First-principles data

When an O atom (of a hydroxyl; neighbours Ga at 1.91 Å (which has 5 O), Zn at 2.00 Å (4 O), Zn at 2.10 Å (5 O); H at 1.102 Å; 1.1 Å from the defect) at interstitial H (charge -1; as a hydroxyl; nearest metals Ga at 2.3 Å, Zn at 2.4 Å, In at 2.7 Å, Zn at 2.8 Å and In at 2.9 Å) in amorphous In-Ga-Zn oxide (In:Ga:Zn = 5:1:3) is calculated with r2SCAN (remark: such values missed their lab check; a learned potential made the glass; it may ionize in a larger cell; metals trap two of the electrons, and in HSE06 such forms are almost never as stable as charge +1; includes a lasting rearrangement of the glass), the ¹⁷O C_Q is 2.95 MHz and the quadrupolar asymmetry is 0.21.
When hafnium impurity atoms dissolved in TiC [Fm-3m, no. 225] (rich limits set by the pure elements or spontaneous vacancies, ignoring other compounds) is calculated with optB86b-vdW on r²SCAN geometries (remark: the same calculation in r2SCAN missed its lab check; this route is in doubt), the equilibrium E_a for Ti-vacancy-assisted diffusion from the ground-state site, Ti-rich is 10.95 eV and the equilibrium activation energy for diffusion by the Ti vacancy mechanism, relative to its most stable site (C-rich limit) is 10.09 eV.
We ran optB88-vdW//rev-vdW-DF2 on SiCl4* dissociation to SiCl3* + Cl* on the (111) face of Si-terminated CoSi2 carrying 6.3 CH2CHCH2 per nm² (1.12 nm² cell) (remark: the same calculation in rev-vdW-DF2 missed its lab check on clean surfaces' barriers; the barrier may be too high, as the path starts above the reactants' lowest state; the surface itself rearranges; the layer rearranges into a higher form than its reference, and a lower one may exist; the search may have missed a lower arrangement of the layer; the barrier may be too low, as DFT didn't follow the whole path) and found that its E_TS − E(gas-phase reactant) is 1.70 eV.
When a S_O center in monoclinic ZrO2 (charge -1, spin 1/2, on the O site with 3 Zr at a mean 2.09 Å, about C1 symmetry, nucleus: Zr with 6 O at 2.15 to 2.29 Å and 1 S at 2.42 Å, with the most spin) is calculated with r²SCAN on HSE06 geometries, the Voronoi spin population of the atom is 0.323 electrons.